Simulation summary

r2SCAN+rVV10 predicts that the La$_{2}$Ni$_{3}$Si$_{2}$(001) surface (C2/m, No. 12) (film thickness 11.9 Å) has a density of states within about 0.2 eV of the Fermi level of 0.657 states/eV per atom.

DFT-PBEsol gives a slab model of the (11-20) surface of LaHg$_{2}$ (around 8 angstroms thick, outermost mercury swapped out for copper) a density of states within about 0.2 eV of the Fermi level of 0.991 states/eV per atom.

DFT-HSE06 predicts that the (110) surface of Ta8Mo (I4/mmm) (13.9 Å film) has a density of states within about 0.2 eV of the Fermi level of 1.021 states/eV per atom.

DFT-PBEsol predicts that RuIrCuAl (P4mm, No. 99) has a density of states within about 0.2 eV of the Fermi level of 0.865 states/eV per atom, a mean Fermi velocity of 2.762 10⁵ m/s, a shear modulus (Hill average) of 100.0 GPa, a Young's modulus (Hill average) of 262.4 GPa, an elastic constant C11 of 347.0 GPa and an elastic constant C12 of 168.3 GPa.

BEEF-vdW predicts that the Ti$_{3}$MoC$_{3}$(001) surface (Cmcm, No. 63) (film thickness 10.7 Å) has a density of states within about 0.2 eV of the Fermi level of 0.345 states/eV per atom.

DFT (LDA) gives MgSc$_{3}$Ru$_{2}$ (P4/mmm, No. 123) (remark: doubtful) a density of states within about 0.2 eV of the Fermi level of 0.641 states/eV per atom.

DFT-HSE06 predicts that the Ta$_{8}$Rh(100) surface (I4/mmm, No. 139) (film thickness 9.7 Å) has a density of states within about 0.2 eV of the Fermi level of 0.676 states/eV per atom.

DFT-HSE06 predicts that the IrGaGe$_{2}$(001) surface (Cmcm, No. 63) (film thickness 11.7 Å) has a density of states within about 0.2 eV of the Fermi level of 0.277 states/eV per atom.

HISS predicts that the ZrNiSi$_{2}$(001) surface (Cmcm, No. 63) (film thickness 5.7 Å) has a density of states within about 0.2 eV of the Fermi level of 0.438 states/eV per atom.

r2SCAN+SOC gives the Sc$_{6}$PtSe$_{2}$(10-10) surface (P-62m, No. 189) (film thickness 12.9 Å) a density of states within about 0.2 eV of the Fermi level of 0.993 states/eV per atom.

r2SCAN+rVV10 predicts that the LaZrNi$_{2}$Ge$_{2}$(11-20) surface (P-3m1, No. 164) (film thickness 8.3 Å) has a density of states within about 0.2 eV of the Fermi level of 0.671 states/eV per atom.

DFT-r2SCAN gives the (311) surface plane of silver (Ag) (film thickness 12.2 Å) a density of states within about 0.2 eV of the Fermi level of 0.255 states/eV per atom.

r2SCAN+rVV10 gives the Be$_{2}$Hf(11-20) surface (P6/mmm, No. 191) (film thickness 3.8 Å) a density of states within about 0.2 eV of the Fermi level of 1.011 states/eV per atom.

DFT-PBEsol predicts that the Mg$_{3}$Gd(110) surface (Fm-3m, No. 225) (film thickness 7.7 Å) (remark: not the ground state; doubtful) has a density of states within about 0.2 eV of the Fermi level of 1.310 states/eV per atom.

MVS predicts that the TaPt$_{2}$(110) surface (Immm, No. 71) (film thickness 11.4 Å) has a density of states within about 0.2 eV of the Fermi level of 0.476 states/eV per atom.

PBEsol+SOC predicts that the NbCoNiAl(110) surface (F-43m, No. 216) (film thickness 4.2 Å) has a density of states within about 0.2 eV of the Fermi level of 1.073 states/eV per atom, a largest spin moment on one atom of 0.257 μB and a largest orbital moment on one atom, in size of 0.011 μB.